Simulation summary

MgZn$_{2}$O$_{3}$ [Imm2, orthorhombic]
functional: SevenNet-l3i5 (machine-learned potential)
enthalpy of formation: -1.83 eV atom⁻¹

CoNi$_{3}$Sn$_{4}$ [R3, rhombohedral]
functional: DFT (r2SCAN)
remark: doubtful: it includes the strain energy of another functional's geometry
enthalpy of formation: 0.10 eV atom⁻¹

TaOS [Cmmm, orthorhombic]
functional: MACE-MPA-0 (machine-learned potential)
enthalpy of formation: -1.79 eV atom⁻¹

HfNbCo2Si2 [Pmc21]
functional: DFT (PBE)
enthalpy of formation: -0.80 eV atom⁻¹

WGa$_{2}$B$_{2}$ [Imm2, orthorhombic]
functional: DFT (PBE)
enthalpy of formation: 0.28 eV atom⁻¹

LaLuTa$_{2}$O$_{8}$ [P2, monoclinic]
functional: DFT (PBEsol)
enthalpy of formation: -3.31 eV atom⁻¹

Zr$_{2}$S$_{3}$Se [P3m1, trigonal]
functional: PET-OMat-S (machine-learned potential)
remark: doubtful: it includes the strain energy of another functional's geometry
enthalpy of formation: -1.50 eV atom⁻¹

ScTiN2 [P4mm]
functional: DFT (PBE)
enthalpy of formation: -1.82 eV atom⁻¹

TiMoN$_{2}$ [R$\bar{3}$m, rhombohedral]
functional: DFT (PBEsol)
enthalpy of formation: -1.16 eV atom⁻¹

Rb$_{2}$K$_{2}$V$_{2}$O$_{5}$ [P2$_{1}$/c, monoclinic]
functional: PBE+U
enthalpy of formation: -1.97 eV atom⁻¹

Al3NPSb [P3m1]
functional: PET-MAD-S 1.6 (machine-learned potential)
enthalpy of formation: -0.38 eV atom⁻¹

Au$_{2}$PbSnS$_{5}$ [P3m1, trigonal]
functional: rev-vdW-DF2
enthalpy of formation: -0.21 eV atom⁻¹

Ga$_{4}$PAs$_{2}$Sb [Amm2, orthorhombic]
functional: PBEsol+D3(BJ)
enthalpy of formation: -0.20 eV atom⁻¹

SrCaTi$_{2}$O$_{6}$ [P4/mmm, tetragonal]
functional: DFT (PBEsol)
enthalpy of formation: -3.20 eV atom⁻¹

MgSnN$_{2}$ [R$\bar{3}$m, rhombohedral]
functional: WC
enthalpy of formation: -0.56 eV atom⁻¹

In2CS [R3m]
functional: DFT (PBE)
enthalpy of formation: 0.24 eV atom⁻¹

τ-boride Nb$_{2}$Ni$_{21}$B$_{6}$
functional: DFT (PBE)
enthalpy of formation: -0.31 eV atom⁻¹

Ga$_{3}$Al$_{2}$As$_{4}$Sb [R3m, rhombohedral]
functional: PET-MAD-S 1.6 (machine-learned potential)
enthalpy of formation: -0.42 eV atom⁻¹

CoPdSi$_{2}$ [P2$_{1}$, monoclinic]
functional: WC
remark: doubtful: it includes the strain energy of another functional's geometry
enthalpy of formation: -0.47 eV atom⁻¹

TaTi$_{2}$Se$_{6}$ [C2/m, monoclinic]
functional: SCAN
remark: doubtful: it includes the strain energy of another functional's geometry
enthalpy of formation: -1.11 eV atom⁻¹

Al4P3N [P-43m]
functional: DFT (r2SCAN)
enthalpy of formation: -0.79 eV atom⁻¹

Mg5Zn3S8 [R3m]
functional: MACE-MPA-0+D3(BJ) (machine-learned potential)
enthalpy of formation: -1.23 eV atom⁻¹

SrSbP [P4/nmm, tetragonal]
functional: DFT (r2SCAN)
enthalpy of formation: -0.82 eV atom⁻¹

HfTa$_{2}$C$_{3}$ [P$\bar{3}$m1, trigonal]
functional: DFT (PBE)
enthalpy of formation: -0.80 eV atom⁻¹

Hf$_{2}$Sn$_{2}$S$_{7}$Se [Cm, monoclinic]
functional: DFT (r2SCAN)
enthalpy of formation: -1.08 eV atom⁻¹

NbW3S8 [P63/mmc]
functional: r²SCAN+SOC
remark: doubtful: it includes the strain energy of another functional's geometry
enthalpy of formation: -0.97 eV atom⁻¹

CaFe$_{2}$P$_{2}$ [I4/mmm, tetragonal]
functional: DFT (PBEsol)
enthalpy of formation: -0.97 eV atom⁻¹

Mn$_{2}$STe [R$\bar{3}$m, rhombohedral]
functional: DFT (PBEsol)
remark: doubtful
enthalpy of formation: -0.24 eV atom⁻¹

ScGaN$_{2}$O$_{8}$ [P$\bar{4}$, tetragonal]
functional: DFT (r2SCAN)
enthalpy of formation: -0.97 eV atom⁻¹

Hf$_{4}$AgZnAl$_{6}$ [C2/m, monoclinic]
functional: rev-vdW-DF2
enthalpy of formation: -0.44 eV atom⁻¹

Fe$_{3}$AlB [Pm$\bar{3}$m, cubic]
functional: DFT-LDA
remark: doubtful: it includes the strain energy of another functional's geometry
enthalpy of formation: -0.14 eV atom⁻¹

Pb$_{2}$GeSiO$_{8}$ [P3m1, trigonal]
functional: DFT (PBE)
remark: doubtful: it includes the strain energy of another functional's geometry
enthalpy of formation: -1.06 eV atom⁻¹